formula & symmetry & case & theory & remark & result & measured \\
\hline
S3Se3Sn2Ti & P3m1 & 2 GPa & DFT (LDA) & doubtful: the gap is so narrow that the bands may be crossed or inverted & calculated minimum direct energy gap 0.248 eV & - \\
PbSiGe2 & C2/m & - & DFT-PBEsol & - & density of states within about 0.2 eV of the Fermi energy 0.090 states/eV per atom; G_Hill 30.79 GPa; isotropic Young's modulus in the Voigt–Reuss–Hill (VRH) scheme 77.94 GPa; Poisson's ratio ν_H in the Hill approximation 0.266; v_L (polycrystal) 3.981 km s⁻¹; speed of sound (shear waves, polycrystal) 2.248 km s⁻¹ & - \\
TaNbW2 & Fm-3m & - & PBEsol+DMFT & - & max. long-lived d moment (PM state) 0.000 μ_B; largest unscreened (instantaneous) d-shell local moment 1.700 μ_B; mass enhancement factor 1.016 & - \\
NaInSe2 & C2 & - & hybrid DFT (HSE06) & - & calculated minimum direct energy gap 1.892 eV & - \\
RuRhNiAl3 intermetallic & P4mm & - & r2SCAN+rVV10 & - & formation energy per atom -0.87 eV atom⁻¹ & - \\
thorium thallium fluoride ThTl2F6 & P-62m & - & DFT (r2SCAN) & - & formation energy per atom -3.35 eV atom⁻¹ & - \\
AcBr2I & Cmcm & +3% uniaxial strain along [010] & SCAN & - & calculated bandgap 3.25 eV & - \\
TiNbC2 & P-6m2 & - & MACE-MPA-0 (machine-learned potential) & - & G_Hill 92.46 GPa; isotropic Young's modulus in the Voigt–Reuss–Hill (VRH) scheme 243.6 GPa; C11 313.7 GPa; C12 224.4 GPa; C13 103.8 GPa; C33 515.7 GPa & - \\
hafnium titanium oxide HfTiO4 & I-4m2 & - & hybrid DFT (HSE06) & - & calculated bandgap 3.77 eV & HfTiO4 (orthorhombic, Pbcn): optical gap = 3.42 eV (film, annealed, indirect allowed transition, XPS Hf:Ti 0.38:0.62, optical absorption) \\
InLaPt2Al2 intermetallic & P-3m1 & - & hybrid DFT (HSE06) & - & formation energy per atom -0.98 eV atom⁻¹ & - \\
B2Ga3Sb5 & R3m & - & DFT-PBEsol & - & formation energy per atom 0.22 eV atom⁻¹ & - \\
NiPtPd8Bi2 intermetallic & C2/m & 6 GPa & hybrid DFT (HSE06) & - & calculated bandgap 0.00 eV & - \\
GeSn2 & P3m1 & - & PBEsol+SOC & - & density of states within about 0.4 eV of the Fermi energy 0.146 states/eV per atom & - \\
Al7As6N & R3 & - & r2SCAN+D3(BJ)-ATM & - & effective mass of electrons 0.31 m₀ & - \\
zinc-blende CdO & - & - & DFT (r2SCAN) & - & Tr(κ_L)/3 at room temperature 16.52 W/m·K; average κ_L at room temperature (isotopically pure) 17.15 W/m·K & - \\
rock-salt InSe & - & - & optB88-vdW & - & density of states within about 0.2 eV of the Fermi energy 0.538 states/eV per atom; average v_F 7.807 10⁵ m/s & - \\